First-principles data

AlN, complex of aluminum-site calcium and aluminum-site hafnium, charge 0, atom: N with 2 Al at 1.85 Å, 1 Hf at 1.98 Å and 1 Ca at 2.23 Å, 2.0 Å from the defect
functional: r²SCAN ΔSCF
remark: such values missed their lab check
N 1s core-level shift (CLS) referenced to the ideal bulk crystal: -0.49 eV
initial-state contribution to the N 1s core-level shift relative to the perfect crystal: -0.23 eV
final-state term of the N 1s CLS (referenced to the defect-free bulk): -0.26 eV

Si3N4 on (001) silicon, N atom (bonded to 3 Si at 1.72 to 1.78 Å; 4.2 Å from the defect's centre; 0.3 Å into the amorphous Si3N4 from the interface) at a Si vacancy (charge -1; spin moment 1 μB; 3.8 Å into the Si from the interface) in a stack
functional: r²SCAN ΔSCF on HSE06 geometries
remark: atoms' shifts narrowly missed their lab check; one small model of the interface; the mean of any spin-split line; atoms move off their sites
N 1s XPS peak shift toward higher binding energy from the average position inside the amorphous Si3N4 before the defect is introduced: -0.84 eV

HfO2(001) (monoclinic, hydroxylated, bridging OH at 7.6 nm⁻²), N atom (bonded to 2 C and Hf; one of 2 alike) of intact adsorbed Hf(NMe2)4, coverage 0.95 per nm²
functional: PBEsol ΔSCF on r²SCAN+rVV10 geometries
remark: not checked against measurements; at best metastable, as a reacted form is lower
N 1s ΔBE (ref.: N bound to 2 C and 1 Hf in gaseous Hf[N(CH3)2]4): -0.30 eV

bare Rh(111), N atom (in NH; bonded to H, and to 3 Rh of the surface) of the adsorbed product of the step NH2* → NH* + H* (earlier: NH2 is adsorbed alone), coverage 1.01 per nm²
functional: RPBE ΔSCF on r²SCAN+rVV10 geometries
remark: not checked against measurements; the product may have lower forms
shift in N 1s core ionisation energy (binding energy plus adsorbate-free surface work function) relative to nitrogen attached to 3 H in NH3 gas: -2.86 eV

(NH2 + H)/GaN(10-10) (one Ga-NH2 bond per top Ga, one N-H bond per top N), N atom (in CH5GaN; bonded to 2 H and Ga; accepting 2 H bonds from N) of the adsorbed product of the step N-GaMe2* + NH3 → N-GaMe(NH2)* + CH4 (earlier: GaMe3 binds at N-H and loses Me as CH4), coverage 1.01 per nm²
functional: r²SCAN ΔSCF on r²SCAN+rVV10 geometries
remark: not checked against measurements; the product may have lower forms
N 1s BE shift from N with 3 bonded H neighbors in NH3 vapor: -3.49 eV
initial-state contribution to the nitrogen 1s chemical shift from nitrogen with 3 bonded hydrogen neighbours in NH3 vapour: -0.64 eV
screening contribution to the N 1s binding energy shift with respect to N bound to 3 H atoms in gaseous NH3: -2.85 eV

hydroxylated α-Al2O3(0001) slab carrying 15.3 bridging OH groups per square nanometer of surface, N atom (in a molecule with no bond to the surface; bonded to 2 C and W; one of 2 alike) of intact adsorbed W(NtBu)2(NMe2)2, coverage 0.73 per nm²
functional: HSE06 ΔSCF on r²SCAN+rVV10 geometries
remark: not checked against measurements
N 1s core-level shift relative to N bonded to 2 C and W in gas-phase W(NtBu)2(NMe2)2: -0.71 eV

α-cristobalite SiO2(101) with 4.9 single silanols per nm², N atom (bonded to 2 C and Mg; accepting an H bond from O; one of 4 alike) of intact adsorbed bis(N,N'-diisopropylacetamidinato)magnesium, coverage 0.61 per nm²
functional: HSE06 ΔSCF on r²SCAN+rVV10 geometries
remark: not checked against measurements; at best metastable, as a reacted form is lower
core-level N 1s binding-energy shift (relative to N bonded to 2 C and Mg in gaseous Mg(iPr-amd)2): 0.47 eV

GaN/Si3N4 heterostructure formed on the polar surfaces of GaN, N atom (bonded to 3 Ga at 1.84 to 1.85 Å; 0.0 Å from the defect's centre; 0.9 Å into the GaN from the interface at the N face (000-1) of GaN) at an N dangling bond (backed by three Ga) (charge -1; 0.9 Å into the GaN from the interface at the N face (000-1) of GaN) in a stack
functional: PBEsol ΔSCF on HSE06 geometries
remark: atoms' shifts narrowly missed their lab check; one small model of the interface
N 1s core-level shift relative to the same atom in the defect-free structure: -2.24 eV
N 1s core-level shift in the initial-state approximation, with respect to the same atom in the absence of the defect: -1.82 eV
ΔEB^final(N 1s), screening term only, vs. the same atom without the defect: -0.42 eV

amorphous Ta2O5 with 4.7 OH per nm², N atom (in C9H24N3Zr; bonded to 2 C and Zr; N-C 1.45 to 1.46 Å, N-Zr 2.07 Å) of the adsorbed product of the step O-H* + Zr(NEtMe)4 → O-Zr(NEtMe)3* + HNEtMe, coverage 0.79 per nm²
functional: HSE06 ΔSCF on r²SCAN+rVV10 geometries
remark: not checked against measurements; one small patch, and a learned potential made the glass; the surface is metastable, as it has a lower form; the product may have lower forms
N 1s binding energy shift relative to N bonded to 2 C and Zr in gas-phase TEMAZ: -0.66 eV

β-Si3N4 (0001) with surface densities of 6.0 nm⁻² for NH2 and 6.0 nm⁻² for NH, N atom (in C8H21N3Ta; bonded to C and Ta) of the adsorbed product of the step N-Ta(NtBu)(NEt2)2* + NH3 → N-Ta(NtBu)(NH2)(NEt2)* + HNEt2 (earlier: Ta(NtBu)(NEt2)3 binds at N-H and loses NEt2 as HNEt2), coverage 0.67 per nm²
functional: HSE06 ΔSCF on r²SCAN+rVV10 geometries
remark: not checked against measurements; the product may have lower forms
core-level N 1s binding-energy shift (relative to N bonded to C and Ta in gaseous Ta(NtBu)(NEt2)3): -0.69 eV

GaN/SiO2 heterostructure formed on the polar surfaces of GaN, N atom (bonded to 4 Ga at 1.88 to 1.98 Å; 2.8 Å from the defect's centre; 1.4 Å into the GaN from the interface at the Ga face (0001) of GaN) at an O vacancy with added F (charge +1; 1.0 Å into the amorphous SiO2 from the interface at the Ga face (0001) of GaN) in a stack
functional: PBEsol ΔSCF on HSE06 geometries
remark: atoms' shifts narrowly missed their lab check; one small model of the interface
N 1s core-level shift relative to the mean binding energy inside defect-free GaN: 0.69 eV
initial-state component of the N 1s binding-energy shift, referenced to the average peak position inside the pristine GaN: 0.61 eV
N 1s core-level shift due to final-state screening, measured from the interior average of the GaN with the defect absent: 0.08 eV

orthorhombic Hf0.5Zr0.5O2 between TiN(111) electrodes with 5.6 more O per nm², N atom (bonded to 1 Si at 1.86 Å and 5 Ti at 2.10 to 2.45 Å; bonded to the added Si; 0.9 Å into the electrode from the electrode's outer plane that the polarization points towards) at Si on Ti's site (in the electrode's outer plane that the polarization points towards) in a stack
functional: LAK ΔSCF on r²SCAN geometries
remark: atoms' shifts narrowly missed their lab check; one small model of the interface; the oxide has a head-to-head domain wall
N 1s core-level shift relative to the same atom in the defect-free structure: -0.10 eV

Si2N2O [Cmc21, orthorhombic], silicon-site copper, charge -3, atom: N with 2 Si at 1.62 to 1.63 Å and 1 Cu at 1.95 Å, 2.0 Å from the defect
functional: HSE06 ΔSCF on r²SCAN geometries
remark: such values missed their lab check
N 1s core-level shift (CLS) referenced to the ideal bulk crystal: -3.93 eV

bare Ge(100), with buckled dimers (p(2×2)), N atom (bonded to 2 C and Hf, and to Ge of the surface; one of 2 alike) of intact adsorbed HfCp(NMe2)3, coverage 0.78 per nm²
functional: HSE06 ΔSCF on r²SCAN+rVV10 geometries
remark: not checked against measurements; partly dissociated, with a bond stretched by over 18%
N 1s CLS referenced to N bonded to 2 C and Hf in free CpHf(NMe2)3, average of 3 like atoms: 0.99 eV

bare W(110), N atom (in CH3N; bonded to C, and to 3 W of the surface) of the adsorbed product of the step NMe2* → NMe* + CH3* (earlier: NMe2 is adsorbed alone), coverage 0.88 per nm²
functional: PBEsol ΔSCF on r²SCAN+rVV10 geometries
remark: not checked against measurements; the product may have lower forms
core-level N 1s binding-energy shift (relative to N bonded to H and 2 C in gaseous HNMe2, after adding the adsorbate-free surface's work function): -2.28 eV

Ru(0001), with a quarter layer of O in hcp hollows (2×2), N atom (bonded to 2 C and Zr, and to Ru of the surface) of intact adsorbed ZrCp(NMe2)3, coverage 0.99 per nm²
functional: RPBE ΔSCF on r²SCAN+rVV10 geometries
remark: not checked against measurements
core-level N 1s binding-energy shift (relative to N bonded to 2 C and Zr in gaseous ZrCp(NMe2)3, a mean over 3 such atoms, after adding the adsorbate-free surface's work function): 0.28 eV